Computed values

Formula  Symmetry  System  Theory  Remark  Result
TeO2 (amorphous)  -  reaction Te-O + NH3 → Te-NH2 + H-O of one molecule with one Te-O bond, lowest found in a search over such bonds  r²SCAN on r²SCAN+rVV10 geometries  barely checked against measurements; a learned potential made the glass; probably about 0.2 eV too low, to judge by coupled cluster on molecules  transition state energy E_TS (referenced to the free gas and pristine glass) 0.91 eV
reaction Cu(P(CH3)3)(acac)* → Cu(P(CH3)3)* + acac* on Al-terminated θ-CuAl2(001) precovered with 16.4 H per nm²  -  1.83 nm² cell, acac: acetylacetonate  r²SCAN+rVV10//rev-vdW-DF2  the same calculation in rev-vdW-DF2 missed its lab check on clean surfaces' barriers; the surface itself rearranges; the layer rearranges into a higher form than its reference, and a lower one may exist; may include a further rebuilding of the surface; further bonds break past the saddle  E_a,app (from the gas-phase reactant) -2.65 eV
rutile GeO2  P42/mnm  Cd replacing Ge (Cd_Ge), charge -1, spin 1/2, about D2h symmetry, nucleus: Cd with 6 O at 2.07 to 2.11 Å, part of the defect and with the most spin  DD-PBE0 on HSE06 geometries  the isotropic part lacks core polarization  isotropic part of the hyperfine interaction with cadmium-111 448 MHz; ¹¹¹Cd dipolar hyperfine constant A_dip (A∥ = A_iso + 2A_dip) 93.2 MHz
beta-Si3N4  -  P replacing Si complexed with Mg replacing Si (P_Si–Mg_Si), in its lowest form at each charge  DFT (r2SCAN)  one charge would lose its carrier to a band; not checked against measurements  (0/+1) level relative to the valence band maximum -0.13 eV; pressure coefficient of the (+1/0) charge transition level with respect to the valence band edge 0 meV/GPa; pressure coefficient of the (+1/0) transition level relative to the conduction band, as depth below the CBM 15 meV/GPa
AlSb (110) surface, otherwise clean  -  reaction PH3(g) + CH3* → PH2* + CH4(g) (exchange with a surface group; the molecule's H atom bonds to the surface group's C atom, and the rest of the molecule stays on the surface) at a surface Al atom, a neighbouring Sb bears H, 1.61 nm² cell  HSE06-D3(BJ)//r²SCAN+rVV10  not checked against measurements  binding energy before reaction (negative if bound) -1.25 eV; ΔE_rxn from the separated reactants to the separated products -0.45 eV; E_rxn with the gaseous product still adsorbed, relative to the separated reactants -0.75 eV; energy needed to release the adsorbed product into the gas phase 0.30 eV
the reaction Si2Cl6* → SiCl2SiCl3* + Cl* on Si-terminated PtSi(011) (axes b < a < c) precovered with 5.1 F per nm²  -  1.58 nm² cell  RPBE//rev-vdW-DF2  the layer rearranges into a higher form than its reference, and a lower one may exist  E_a,app (from the gas-phase reactant) 4.13 eV; transition-state destabilisation relative to the clean surface, both energies referenced to the gas (positive = less stable) 2.94 eV
an extra W atom in phosphosilicate glass with one P to eight Si  -  charge +1, mean over cells' lowest sites  DFT (r2SCAN)  this method missed its lab check; the glass is a bond-switching model  distance from W to its nearest neighbor 1.82 Å
α-cristobalite SiO2(101) surface with 4.9 single silanol groups per nm²  -  band of the C-C stretch of CH bonded to two C and Hf (the lower in wavenumber of 2 such; one mode per cell) at the reacting site after the step O-Hf(C5H5)(NMe2)(OH)* + H2O → O-Hf(C5H5)(OH)2* + HNMe2 (earlier: HfCp(NMe2)3 binds at O-H and loses NMe2 as HNMe2, then H2O replaces the grafted group's NMe2 with OH, releasing HNMe2), 1.6 nm² cell  r²SCAN+rVV10  not checked against measurements; the product may have lower forms  per-cell infrared absorption intensity for light polarized normal to the surface 0.2 km/mol
gas-phase dissociation BMe2(CH2SiMe3) → BMe(CH2SiMe3) + CH3  -  -  B2GP-PLYP-D3(BJ)//ωB97X-D3(BJ)  not checked against measurements  BDE(0 K) 4.31 eV
otherwise H-covered Si(001)-2×1 with unrebonded SB steps  -  reaction SbH3(g) → SbH2* + H* (dissociative adsorption) at two neighbouring atoms of a step's edge (bare Si and bare Si), 4.73 nm² cell  rev-vdW-DF2//r²SCAN+rVV10  not checked against measurements; a structure isn't fully relaxed; its electronic state is in doubt  binding energy before reaction (negative if bound) -0.38 eV
(10-14) surface of MgCl2  -  reaction Mg(SMe2)* + 2 Cl* → Mg vacancy + MgCl2(SMe2)(g) at a top Mg atom (originally bonded to 5 Cl), 1.56 nm² cell  r²SCAN+rVV10  not checked against measurements  etch product desorption energy 3.26 eV
reaction CoCp2(g) + 2 Si2Cl6(g) + H2(g) → CoSi(s) + 3 SiCl4(g) + 2 CpH(g)  -  -  r²SCAN+rVV10//rev-vdW-DF2  this method missed its lab check, putting depositions too far uphill  electronic energy change of the reaction, ΔE -1.61 eV; reaction Gibbs energy at 200 °C with all gaseous species at partial pressures of 1 bar -2.10 eV; reaction Gibbs energy at 300 °C with all gaseous species at partial pressures of 1 bar -2.21 eV; reaction Gibbs energy at 400 °C with all gaseous species at partial pressures of 1 bar -2.32 eV
indium gallium oxide (amorphous, 1 In per 1 Ga)  -  O atom (bonded to 3 In and 1 Ga; 3.44 Å from the defect) at interstitial H (charge +1; as a hydroxyl; nearest metals Ga at 2.4 Å, Ga at 2.5 Å, In at 2.6 Å, In at 2.6 Å and In at 2.7 Å)  DFT (r2SCAN)  not checked against measurements; a learned potential made the glass; without the cell's charged background, about 0.2 eV higher per unit of positive charge; with the core hole its sign may differ  initial-state contribution to the O 1s binding energy shift from the average over O atoms in the defect-free film -0.26 eV; O 1s binding energy shift without final-state effects, relative to the same atom in the absence of the defect 0.00 eV
freestanding monolayer h-BN  -  one impact of a neutral 35 eV Ar atom, incident along the normal, aimed at a point 0.1 Å from the middle of the widest gap between the top atoms, on a line that passes 1.35 Å from N at the top and 1.38 Å from B at the top, slab at 0 K, depths below the host's highest atom, negative above it  r²SCAN molecular dynamics  one trajectory, not a mean  kinetic energy (KE) of the substrate atoms at a simulation time of 1 fs 0.00 eV; kinetic energy (KE) of the substrate atoms at a simulation time of 6 fs 0.00 eV; kinetic energy (KE) of the substrate atoms at a simulation time of 11.1 fs 0.04 eV; kinetic energy (KE) of the substrate atoms at a simulation time of 16.6 fs 1.15 eV; kinetic energy (KE) of the substrate atoms at a simulation time of 19.2 fs 3.15 eV; kinetic energy (KE) of the substrate atoms at a simulation time of 26.3 fs 11.19 eV
initially bare α-Al2O3(1-102), after replacing 12.3 O per nm² by S  -  1.22 nm² cell  r²SCAN+rVV10  a rebuilt layer, which a real surface needn't reach  broken back-bond count per simulation cell 15
Sc  P63/mmc  (0001) facet, 15.6 Å slab, relaxed in the 1×1 cell, cut between atomic planes 2.59 Å apart, for the outermost Sc atom  DFT (r2SCAN)  a lower, probably false magnetic state was set aside  out-of-plane displacement Δz from the bulk site (positive outward) -0.04 Å; lateral displacement relative to the bulk-terminated position 0.00 Å; d_min(Sc-Sc) 3.174 Å
(01-12) surface of InF3  -  reaction In(N2H4)2* + 3 F* → In vacancy + InF3(N2H4)2(g) at a top In atom (originally bonded to 6 F), 1.17 nm² cell  HSE06-D3(BJ)//r²SCAN+rVV10  not checked against measurements; a state may be metastable  etch product desorption energy 4.75 eV
the reaction TiF4* + H* → TiF3* + HF* on Si/Ti-terminated C54-TiSi2(131) (axes a < b < c)  -  -  harmonic transition-state theory on r²SCAN+rVV10//rev-vdW-DF2  the same calculation in rev-vdW-DF2 missed its lab check on barriers; the saddle is only one stage's, and another may be higher; DFT didn't follow the whole path  log10 of the forward rate constant in site⁻¹ s⁻¹ at 200 °C and unit coverages 0.0; log10 of the forward rate constant in site⁻¹ s⁻¹ at 300 °C and unit coverages 2.5; log10 of the forward rate constant in site⁻¹ s⁻¹ at 400 °C and unit coverages 4.3; lg(k_rev/s⁻¹) at 300 °C, site-normalised, unit coverages 7.3
bare hexagonal La2O3(0001)  -  ordered monolayer of the carboxylic acid C13H26O2 (R-COOH → RCOO* + H*, R = dodecyl, H* on a surface anion), 3.74 molecules per nm², 2 per cell  rev-vdW-DF2  includes a rearrangement of the surface  no. of gauche bonds in tails 0 per cell; average number of molecule–surface bonds 3.5 per molecule; average O–La bond length (molecule–surface) 2.77 Å
a-InGaZnO (In:Ga:Zn = 3:1:2)  -  O atom (of a hydroxyl; neighbours In at 2.12 Å (which has 5 O), In at 2.14 Å (5 O); H at 0.981 Å; 0.98 Å from the defect) at interstitial H (charge +1; as a hydroxyl; nearest metals In at 2.6 Å, In at 2.7 Å, In at 2.7 Å, Zn at 2.9 Å and Ga at 3.0 Å)  r²SCAN with a full core hole  such values missed their lab check; a learned potential made the glass; the structure isn't a minimum in HSE06  ΔE_onset (O K-edge XAS, relative to the same atom without the defect) 1.88 eV; shift in the center of gravity of the O K-edge absorption relative to the same atom without the defect 1.17 eV
4H-SiC  P63mc  Ga on Si's site next to Ga on Si's site, 4H polytype, charge -1, spin 1/2, on the hexagonal site of Si and the hexagonal site of Si, about Cs symmetry, nucleus: Si with 4 C at 1.82 to 1.90 Å, 1.82 Å from the atom with the most spin  PBEsol on HSE06 geometries  -  net unpaired spin inside the atomic Voronoi polyhedron 0.005 electrons
gaseous MnCp(CO)(PF3)  -  name: carbonyl(cyclopentadienyl)(trifluorophosphine)manganese  ωB97M-V//ωB97X-D3(BJ)  a ground state's spin is unsure  Mn 3d character of the orbital vacated on vertical ionization 83 %; C 2p character of the orbital vacated on vertical ionization 7 %; P 3p character of the orbital vacated on vertical ionization 4 %; root-mean-square radius of the orbital emptied on vertical ionisation 1.3 Å
TiN(111), with a full layer of NH in the places of the next N  -  surface N atom (bonded to 2 H and 3 Ti; donating an H bond to Cl, donating an H bond to N; 0.2 Å above the adsorbate-free surface's top heavy atom) beside intact adsorbed AlCl3, coverage 1.08 per nm²  r²SCAN+rVV10  an idealized termination; a bond of the surface opens  distance from N to its nearest bonded H neighbour 1.02 Å; longest N–H bond 1.03 Å; distance from N to its nearest bonded Ti neighbour 2.12 Å; longest N–Ti bond 2.26 Å; H···N distance of the donated hydrogen bond 2.28 Å; H···Cl distance of the donated hydrogen bond 2.30 Å
RhSi  Pnma  bound Ar–vacancy pair, with the vacancy on the Si site,, Ar next to 6 Rh and 4 Si  DFT (r2SCAN)  -  partial charge on argon from Bader analysis -0.10 e; Bader atomic volume of argon 14.5 Å^3
a-InGaZnO (In:Ga:Zn = 2:3:1)  -  Ga atom (with a share of the trapped electrons; neighbours O at 1.93, 1.97, 2.04 and 2.25 Å; nearest metal Ga at 2.38 Å; 4.48 Å from the defect) at interstitial H (charge -1; as a hydroxyl; nearest metals Ga at 2.1 Å, Ga at 2.3 Å, In at 2.4 Å, Zn at 2.7 Å and Zn at 3.2 Å)  DFT (r2SCAN)  not checked against measurements; a learned potential made the glass; the structure isn't a minimum in HSE06; metals trap two of the electrons, and in HSE06 such forms are almost never as stable as charge +1; without the cell's charged background, about 0.2 eV higher per unit of positive charge; with the core hole its sign may differ  initial-state contribution to the Ga 1s binding energy shift from the average over Ga atoms in the defect-free film -0.02 eV; Ga 1s binding energy shift without final-state effects, relative to the same atom in the absence of the defect -0.56 eV
hydroxyl-terminated wurtzite ZnO(0001) with bridging OH at a surface density of 5.6 nm⁻²  -  Sn atom (in C3H9O3Sn; bonded to 3 O, and to 2 O of the surface) of the adsorbed product of the step O-H* + Sn(OMe)4 → O-Sn(OMe)3* + MeOH, coverage 0.92 per nm²  HSE06 ΔSCF on r²SCAN+rVV10 geometries  its lab check passed, but had no case like this; the slab has an unscreened polarization field; the slab's own field lowers the top's lines by roughly 0.2 eV against the substrate's; its calibration, in a metal, may not carry over; the product may have lower forms  E_B(Sn 3d5/2) (adsorbate-free surface E_vac = 0, calibrated to one experimental line) 489.84 eV
TaN  P-62m  In replacing N (In_N)  DFT (r2SCAN)  -  partial charge on indium from Bader analysis -0.64 e; In site moment, m(In) 0.01 μB; relaxation volume 20.0 Å^3; minimum In-Ta distance 2.41 Å; minimum In-N distance 2.81 Å
bare Ru(0001)  -  band of the C-C stretch of CH bonded to two C and Ru (mixed with the bend of CH bonded to two C and Ru; the highest in wavenumber of 4 such; 4 modes per cell) at the reacting site after the step RuCp2 → C10H9Ru* + H* (RuCp2 dissociates at a C-H bond of a ring), 1.0 nm² cell  DFT (PBEsol)  not checked against measurements; the product may have lower forms  per-cell infrared absorption intensity for light polarized normal to the surface 0.1 km/mol
Si-Ge bond oxidation in an aqueous medium with H2O2 as the oxidizing agent (SiGe represented by a Si(OH)F2-GeH3 cluster)  -  3 further explicit waters, etchant at 1 mol/L, multistep oxidation  PBE0-D3(BJ)/SMD//B3LYP-D4  this method missed its lab check; ωB97M-V's barriers for Ge and SiGe are far above those from measured etch rates  free energy of activation ΔG_act (25 °C, max. rise from reactants or any prior minimum) 54.4 kJ/mol; log10 of the pseudo-first-order Eyring rate constant per bond in s⁻¹ at 25 °C and 1 mol/L etchant 3.3
an intermediate of the gas-phase protolysis Ru(C2H5)Cp(CO)2 + CH3OH → Ru(CH3O)Cp(CO)2 + C2H6  -  singlet, in which the incoming O or N is bound to a CO's carbon  ωB97M-V//ωB97X-D3(BJ)  not checked against measurements  relative enthalpy ΔH at 298 K (isolated reactants taken as zero) 39.0 kJ/mol
indium zinc oxide (amorphous, 5 In per 1 Zn)  -  O atom (bonded to 3 In and 1 Zn at 2.11 to 2.31 Å), defect-free, quenched sample 5  HSE06 on r²SCAN geometries  such values missed their lab check; a learned potential made the glass  oxygen-17 quadrupolar coupling C_Q 3.53 MHz
bare monoclinic HfO2(001)  -  Si atom (in C3H10NSi; bonded to N and 3 C) of reacted SiMe3(NHSiMe3) (split into C3H10NSi (on Hf) and C3H9Si (on O)), coverage 0.95 per nm²  PBEsol ΔSCF on r²SCAN+rVV10 geometries  its lab check passed, but had no case like this; the surface is metastable, as it has a lower form; other products may be lower  E_B(Si 2p3/2) (adsorbate-free surface E_vac = 0, calibrated to one experimental line) 105.72 eV